{"compound": "V diffusion along the Σ7 (21-30)[0001] symmetric tilt grain boundary in hcp Ru", "method": "GGA-PBEsol", "remark": "the same calculation in r2SCAN missed its lab check; may depend on the cell's width", "V interstitial(cy) migration barrier along [45̄10] [eV]": 3.61}
{"compound": "α-cristobalite SiO₂(101) with a single-silanol density of 4.9 nm⁻²", "system": "reaction O-H* + SiH2Me2 → O-SiHMe2* + H2 (first ligand exchange), periodic cell with a 1.63 nm² cross section", "method": "r2SCAN+rVV10", "change in zero-point energy from the adsorbed initial state to the transition state [eV]": -0.08, "zero-point energy correction to the transition-state energy relative to the separated reactants [eV]": -0.06, "zero-point energy correction to the adsorption energy before reaction [eV]": 0.02, "zero-point contribution to the reaction energy, with reactants and products each at infinite separation [eV]": -0.18}
{"compound": "the reaction MoO2I2* → MoOI2* + O* on Mo(110) precovered with 5.3 I per nm²", "system": "1.12 nm² cell", "method": "rev-vdW-DF2", "remark": "this method missed its lab check on clean surfaces' barriers; the layer rearranges into a higher form than its reference, and a lower one may exist; the barrier may be too high, as the path starts above the reactants' lowest state", "forward activation barrier from the adsorbed reactant [eV]": 1.03}
{"compound": "single Zr_Ru defect in the first atomic layer of Al/Ru-terminated RuAl(110)", "method": "r2SCAN+rVV10 on rescaled rev-vdW-DF2 geometries", "remark": "the same calculation in rev-vdW-DF2 missed its lab check on pure metals; the slab may have a lower magnetic state", "substitution energy of Zr for Ru relative to bulk Zr and bulk Ru [eV]": -0.79, "segregation energy ΔE_seg referenced to a like site 4.2 Å beneath the surface (negative values favour this site) [eV]": -1.12}
{"compound": "monoclinic hafnium(IV) oxide", "system": "Sn_Hf–Oᵢ center, charge +1, spin 1/2, about C1 symmetry, nucleus: Sn with 7 O at 2.03 to 2.40 Å, part of the defect, 2.84 Å from the atom with the most spin", "method": "PBEsol on HSE06 geometries", "site spin magnetisation (Voronoi-cell integration) [electrons]": 0.005}
{"compound": "H-MoTe₂ (one layer) on a polar CuGaP₂Se₆ monolayer substrate", "system": "√3×√3 on 1×1 cells, rotated by 30°, the polar layer strained to fit", "method": "r2SCAN+rVV10", "remark": "not checked against measurements", "isotropic in-plane strain imposed on the CuGaP₂Se₆ layer [%]": -3.04, "absolute electrostatic potential step across an isolated CuGaP₂Se₆ layer on this lattice [V]": 0.001, "biaxial strain of the H-MoTe2 layer [%]": 0.00}
{"compound": "titanium disilicide (TiSi₂)", "space_group": "Fddd", "system": "freestanding 3.09 nm (010) film, 45-atomic-layer slab, Si termination on both sides, each truncated 0.72 Å above the underlying Ti layer, current in the [101̄] direction at 300 K, axes chosen so that a < b < c", "method": "PBEsol on rescaled r2SCAN geometries", "remark": "not checked against measurements", "Sharvin conductance per width G_Sh/W at a Fermi-level offset of -0.2 eV [G₀/nm]": 20.0, "Sharvin conductance per width G_Sh/W at a Fermi-level offset of -0.1 eV [G₀/nm]": 20.1, "Sharvin conductance per width G_Sh/W at a Fermi-level offset of +0.1 eV [G₀/nm]": 17.7, "Sharvin conductance per width G_Sh/W at a Fermi-level offset of +0.2 eV [G₀/nm]": 16.4}
{"compound": "alpha-Al2O3", "space_group": "R-3c", "system": "Cr on Al's site, charge -1, spin 2, about C1 symmetry, nucleus: O with 3 Al at 1.81 to 1.93 Å and 1 Cr at 2.17 Å, 2.17 Å from the atom with the most spin", "method": "HSE", "principal component of A(¹⁷O) with the smallest absolute value [MHz]": -7.03, "¹⁷O principal hyperfine coupling constant (middle by magnitude) [MHz]": -7.37, "oxygen-17 hyperfine interaction tensor eigenvalue farthest from zero [MHz]": -10.3, "core spin-polarisation contribution to A_iso(¹⁷O) [MHz]": 0.59}
{"compound": "amorphous GaZnO_x (Ga/Zn = 1/1)", "system": "O atom (bonded to 3 Ga at 1.86 to 1.90 Å) (the higher in coupling of 2 such), sample 3, generated by quenching, no defect introduced", "method": "LAK on r2SCAN geometries", "remark": "such values missed their lab check; a learned potential made the glass", "¹⁷O quadrupolar coupling constant C_Q [MHz]": 5.86}
{"compound": "hexagonal lanthanum sesquioxide", "system": "Ni_La, charge -2, spin 1/2, about C1 symmetry, nucleus: Ni with 3 O at 1.94 to 2.10 Å and 2 La at 3.00 to 3.02 Å, part of the defect and with the most spin", "method": "PBEsol on HSE06 geometries", "remark": "not checked against measurements", "nuclear quadrupole coupling constant e²qQ/h of ⁶¹Ni [MHz]": 41.9}
{"compound": "CuCl₂(001) facet", "system": "reaction Cu* + 2 Cl* + 2 SMe2(g) → Cu vacancy + CuCl2(SMe2)2(g) at a top Cu atom (originally bonded to 4 Cl), lateral cell area of 1.67 nm²", "method": "rev-vdW-DF2//r2SCAN+rVV10", "remark": "not checked against measurements; a lower magnetic state may exist; its electronic state is in doubt", "total reaction energy per atom removed [eV]": 0.87}
{"compound": "amorphous indium gallium zinc oxide with an atomic ratio of In:Ga:Zn = 2:1:3", "system": "O atom (bonded to 2 In and 2 Zn; to 2 In and 1 Zn without the defect; 3.45 Å from the defect) at interstitial H (charge -1; as H on metal; nearest metals Ga at 1.6 Å, In at 2.1 Å, In at 2.9 Å, Zn at 3.4 Å and Ga at 3.7 Å)", "method": "LAK on r2SCAN geometries", "remark": "such values missed their lab check; a learned potential made the glass; usually not the lowest form at this charge; includes a lasting rearrangement of the glass; the sign means little, as η is near 1", "¹⁷O quadrupolar coupling constant C_Q [MHz]": -2.61}
{"compound": "wurtzite aluminium nitride", "space_group": "P6₃mc", "system": "Sc_Al–v_Al center, N↑ − N↓ equivalent to 3 μB at q = 0 and 2 μB at q = -1", "method": "DD-r2SCAN", "remark": "the spin is unsure; other motions may carry the capture; the carrier moves to other atoms on the way, and a lower barrier may exist; such barriers missed their lab check, and real ones can be far lower", "Marcus activation energy for hole capture by the defect in charge state -1 [eV]": 0.77}
{"compound": "adsorbate-free Ir (111) facet", "system": "intact adsorbed Ta(NtBu)(NEt2)3, surface coverage 0.63 nm⁻²", "method": "r2SCAN on r2SCAN+rVV10 geometries", "electron work function (EWF) with adsorbate [eV]": 3.63}
{"compound": "Cl-substituted α-Ga₂O₃ (R-3c) ([Cl] = 1.3×10²¹ cm⁻³, 2.08% of O sites)", "system": "periodic neutral impurities, r2SCAN lattice of the undoped host, spin-orbit coupling neglected", "method": "LAK on r2SCAN geometries", "remark": "not checked against measurements", "doped-to-undoped band velocity ratio at the Fermi surface, corrected for supercell band folding": 0.99, "Bloch spectral weight of the unfolded band at the Fermi level E_F [%]": 98, "site-projected band weight on Cl (Fermi surface) [%]": 1.0, "fraction of the band on the replaced host atom prior to doping, at the Fermi surface [%]": 1.0}
{"compound": "amorphous indium gallium zinc oxide with an atomic ratio of In:Ga:Zn = 2:3:1", "system": "O atom (bonded to 1 In and 2 Ga; 3.82 Å from the defect) at an O vacancy (charge +2; the missing O was bonded to 1 In and 2 Ga; nearest metals In at 2.0 Å, Ga at 2.3 Å, Ga at 2.5 Å, Ga at 3.5 Å and Ga at 3.7 Å)", "method": "HSE06 on r2SCAN geometries", "remark": "such values missed their lab check; a learned potential made the glass; includes a lasting rearrangement of the glass", "¹⁷O quadrupolar coupling constant C_Q [MHz]": 4.92}
{"compound": "beta-trisilicon tetranitride", "system": "Ge_Si–Ge_Si center, charge -1, spin 1/2, about C1 symmetry, nucleus: Si with 4 N at 1.66 to 1.74 Å, 3.07 Å from the atom with the most spin", "method": "DD-PBE0 on HSE06 geometries", "remark": "this charge is never the stable one; the isotropic part lacks core polarization", "isotropic HFCC of ²⁹Si [MHz]": -40.8, "²⁹Si dipolar hyperfine coupling T (A∥ = a_iso + 2T) [MHz]": -4.57}
{"compound": "wurtzite-structure AlN containing 25 at.% magnesium and 12.5 at.% tantalum relative to total cations", "system": "film orientation (0001), biaxial strain -3%, one Al₃₀Mg₁₂Ta₆N₄₈ SQS, switching path: uniform, via layered hexagonal", "method": "HSE06 on r2SCAN+rVV10 geometries", "theoretical electronic band gap (at the transition state) [eV]": 1.68}
{"compound": "AlCl₃I* dissociating to AlCl₃* + I* on Al/Cu-terminated η2-CuAl(001) (b < c < a)", "method": "r2SCAN+rVV10//rev-vdW-DF2", "remark": "this method puts whole depositions too far uphill", "ΔE_rxn (species adsorbed separately) [eV]": -0.39}
{"compound": "amorphous InZnO_x (In/Zn = 1/5)", "system": "O atom (bonded to 2 In and 2 Zn; 3.14 Å from the defect) at an O vacancy (charge 0; the missing O was bonded to 2 In and 2 Zn; nearest metals In at 1.5 Å, Zn at 2.0 Å, In at 2.5 Å, Zn at 2.5 Å and Zn at 3.3 Å)", "method": "r²SCAN", "remark": "not checked against measurements; a learned potential made the glass; includes a lasting rearrangement of the glass; with the core hole its sign may differ", "initial-state O 1s core-level binding energy shift relative to the O average in the defect-free film [eV]": 0.52, "ΔE_B(O 1s, initial state) with respect to the same site in the defect-free cell [eV]": 0.00}
{"compound": "4H-carborundum", "system": "Be_Si–Ti_Si center, hk configuration on Si sites, total magnetic moment 2 μ_B for q = 0 and 1 μ_B for q = -1", "method": "r²SCAN", "remark": "the spin is unsure; the carrier changes its orbital on the way; from an extrapolated curve; such barriers missed their lab check, and real ones can be far lower", "classical barrier for hole capture at charge state -1 (configuration-coordinate diagram) [eV]": 0.00, "Marcus activation energy for hole capture by the defect in charge state -1 [eV]": 0.01}
{"compound": "bixbyite yttrium sesquioxide", "system": "Al_Y–Oᵢ center, lowest-energy configuration for each charge state", "method": "HSE", "remark": "not checked against measurements", "lowest principal elastic dipole moment at charge -2 and E_F = E_v (positive sign: defect expands the lattice) [eV]": 0.6, "middle eigenvalue of the elastic dipole tensor, charge state -2, E_F at the valence band maximum (positive for lattice expansion) [eV]": 2.7, "P_1 in the -2 charge state for E_F = E_v (elastic dipole principal values ordered P_1 ≥ P_2 ≥ P_3, positive for dilatation of the crystal) [eV]": 16.1}
{"compound": "Sn at the coincidence interface of Ru(0001) with N-terminated TiN(111)", "system": "substituting on the most compressed Ru site, one solute atom per 1.01 nm², matched at 16:13 surface cells, rotated by 13.9°, TiN strained by 0.3% and 0.3%", "method": "r²SCAN", "remark": "not checked against measurements; an idealized interface, with no sites tried inside the TiN", "ΔE_seg (bulk Ru substitutional reference, negative = exothermic segregation) [eV]": -0.04}
{"compound": "O vacancy near the SiO₂/polar-Al₀.₂₅Ga₀.₇₅N interfaces", "system": "interface 2 between Al₀.₂₅Ga₀.₇₅N (N face, (0001̄)) and amorphous SiO₂, 5.8 Å into the SiO₂, 2 Si nearest neighbours, E_F at VBM (Al₀.₂₅Ga₀.₇₅N), with respect to O₂ molecules", "method": "r²SCAN", "remark": "one site in one model; a nearby site is lower; a lower state of another sort isn't counted; not converged with the cell's size; not checked against measurements", "formation energy of the defect with charge q = +2 [eV]": 4.06}
{"compound": "WSi2", "space_group": "I4/mmm", "system": "stoichiometric crystal", "method": "RPBE + transition-state theory with r2SCAN vibrations", "remark": "the same calculation in r2SCAN missed its lab check on diffusion in compounds; may not be converged with the cell's size; a lower path may exist", "activation energy for net-transport (non-tracer) diffusion of whole formula units in the basal plane at 300 °C [eV]": 5.92, "common logarithm of the basal-plane net-transport diffusivity (not the tracer value) of whole formula units in cm²/s at 100 °C": -78.5, "common logarithm of the basal-plane net-transport diffusivity (not the tracer value) of whole formula units in cm²/s at 300 °C": -50.6, "common logarithm of the basal-plane net-transport diffusivity (not the tracer value) of whole formula units in cm²/s at 400 °C": -42.9}
{"compound": "ZnO (hexagonal, P63mc) with 2.78% P occupancy on the Zn site (1.2×10²¹ cm⁻³)", "system": "dopants neutral and periodically arranged, cell fixed at undoped r2SCAN, Wyckoff site symmetry m, no SOC", "method": "TASK on r2SCAN geometries", "remark": "the same calculation in HSE06 missed its lab check; another form is close in energy, and other methods may prefer it", "free-carrier optical mass for light polarised along c (rigid-band host, equal electron concentration) [m_0]": 0.447, "optical effective mass perpendicular to the c axis (undoped host, rigid bands, same electron concentration) [m_0]": 0.467}
{"compound": "amorphous SiO2 on amorphous InGaZnO4", "system": "added Cl atom (bonded to 1 Zn at 2.43 Å and 2 In at 2.72 to 2.75 Å; 2.5 Å into the amorphous InGaZnO4 from the interface) at an O vacancy with added Cl (charge +1; 2.5 Å into the amorphous InGaZnO4 from the interface) in a stack", "method": "HSE", "remark": "one small model of the interface; includes a wider rearrangement of the stack", "q_IAO(Cl) in the ground state [e]": -0.30}
{"compound": "B at the Cu(111)/TaN(0001) coincidence interface with Ta-terminated WC-type TaN", "system": "one solute per 0.66 nm² of interface, lattice-matched at 4:3 surface cells with a 30° twist, mismatch strain of -0.6% and -0.6% taken up by TaN", "method": "r²SCAN", "remark": "this method missed its lab check; an idealized interface, with no sites tried inside the TaN; the host has moments that may be an artifact; the conductor would break within itself first", "Rice-Wang change in cleavage work per impurity atom (negative when embrittling), impurity left on the Cu side of the cleaved interface [eV]": 1.10, "change in work of separation per unit area (solute on the Cu fracture surface) [J/m²]": 0.27}
{"compound": "bare Rh(111)", "system": "ordered monolayer of the carboxylic acid C12H22O2 (R-COOH → RCOO* + ½ H2, R = undec-10-enyl), 5.36 molecules per nm², 1 per cell", "method": "BEEF-vdW on rev-vdW-DF2 geometries", "remark": "not checked against measurements", "per-molecule reaction energy ΔE_r (from the uncoated surface and gaseous reactant, ΔE_r < 0 favorable) [eV]": -1.25, "work function of the unfunctionalized surface [eV]": 5.36}
{"compound": "zinc-blende aluminium arsenide", "space_group": "F4̄3m", "system": "Se_As, lowest-energy configuration for each charge state", "method": "DD-r2SCAN", "remark": "not checked against measurements", "ΔV_rel (q = +1, E_F = E_V) [Å³]": 0.8, "Ω_rel for q = +1 with E_F at the conduction-band minimum [Å³]": -2.1, "change in formation energy per unit tensile biaxial strain in the (001) plane for charge state +1 with the Fermi level at the valence band maximum [meV/%]": -4, "dE_f/dε (uniaxial stress ∥ [110], tensile ε > 0, q = +1, E_F = E_VBM) [meV/%]": -2}
{"compound": "amorphous indium gallium zinc oxide with an atomic ratio of In:Ga:Zn = 1:4:1", "system": "Ga atom (bonded to 5 O; 3.84 Å from the defect) at interstitial H (charge -1; as H on metal; nearest metals Ga at 1.6 Å, Ga at 1.6 Å, Ga at 2.5 Å, Ga at 3.1 Å and Ga at 3.3 Å)", "method": "LAK on r2SCAN geometries", "remark": "such values missed their lab check; a learned potential made the glass; usually not the lowest form at this charge; includes a lasting rearrangement of the glass", "⁷¹Ga quadrupolar coupling constant C_Q [MHz]": 17.1}
{"compound": "reaction 1/2 [Cu(Me-amd)]2(g) + 1/2 H2(g) → Cu(s) + HMe-amd(g)", "system": "HMe-amd: N,N'-dimethylacetamidine, Me-amd: N,N'-dimethylacetamidinate", "method": "optB88-vdW//rev-vdW-DF2", "remark": "this method missed its lab check, putting depositions too far uphill", "electronic energy change of the reaction, ΔE [eV]": -0.63, "Gibbs free energy change at 200 °C for gaseous reactants and products each at 1 bar [eV]": -0.69, "Gibbs free energy change at 300 °C for gaseous reactants and products each at 1 bar [eV]": -0.72, "Gibbs free energy change at 400 °C for gaseous reactants and products each at 1 bar [eV]": -0.75}